Simulation summary

When an O vacancy with added H near the interface of SiO2 on Si(001) (5.3 Å into the amorphous SiO2 from interface 1) is calculated with HSE06 (remark: one site in one model; one charge is only metastable; this method missed its lab check), the 0/-1 CTL with respect to the VBM of Si is 1.37 eV.